{"formula": "wurtzite GaN co-doped with Ca (8.33% of cation sites) and Nb (4.17% of cation sites)", "case": "unstressed, disorder represented by a single Ga42Ca4Nb2N48 quasirandom cell", "xc": "HSE06", "remark": "not checked against measurements", "longitudinal sound speed along c at open circuit [km/s]": 7.50}